With BEEF-vdW, we obtain for a neutral Sn vacancy in PbCdSn2Se4 (space group Pmmm) (32-atom cell, from the pure elements) (remark: doubtful: it includes the strain energy of another functional's geometry) a formation enthalpy of 0.7 eV.

With PET-OMat-S (machine-learned potential), we obtain for a (001) slab of Rh5NbZr6 (space group No. 71) (6.9 Å thick) a surface formation energy of 1.4 J/m².

With r2SCAN meta-GGA, we obtain for Li4Mg2Sn2SeS7 (space group P1) a calculated density of 2.823 g/cm3, a mean NN distance of 2.421 Å, a cell parameter a of 6.483 Å, a lattice constant b of 6.919 Å, a cell length c of 8.094 Å and an average distance between S and its 4 nearest neighbours of 2.438 Å.

Calculations on In5Ag2Ca (space group No. 71) with N12 yield a density of states within about 0.4 eV of the Fermi energy of 0.338 states/eV per atom.

Calculations on the (010) surface of MgZnTe2 (space group Pna21) (8.9 Å film) with HISS yield a CBM depth below vacuum of 2.9 eV.

Calculations on HgAg2Yb3Ge3 (space group No. 38) with DFT (PBEsol) yield an average volume per atom of 20 Å^3/atom.

With DFT (PBEsol), we obtain for a substitutional Fe impurity at the Pt site (next to 11 Cu and 1 Pt) in Cu8Pt3 (space group No. 12) (1 of 9 replaced) a density of states within about 0.4 eV of the Fermi energy of 0.444 states/eV per atom, a DOS spin polarization near EF of -22.61 %, a net spin magnetization integrated over the cell of 3.112 Bohr magnetons and a maximum local spin moment of 2.882 Bohr magnetons.

With DFT (PBEsol), we obtain for CrBaS2 (space group No. 129) a net spin moment of 1.0 μ_B/atom.

With DD-r2SCANH, we obtain for two-layer pseudowollastonite (CaSiO3) a calculated largest gap near EF of 8.650 eV and a calculated gap between the highest occupied and lowest unoccupied levels of 8.650 eV.

Calculations on B24AuSi7 (space group No. 8) (near pair) with DFT-LDA (remark: doubtful: it includes the strain energy of another functional's geometry) yield a defect–defect interaction energy (negative if attractive) of -0.016 eV.

With MACE-MPA-0 (machine-learned potential), we obtain for a (100) slab of Cu2O (space group No. 63) (7.4 Å thick) a surface formation energy of 0.4 J/m².

Calculations on a (010) slab of WMnAl2O8 (space group No. 65) (9.7 Å thick) with HSE06 hybrid DFT yield a calculated Eg of 1.9 eV.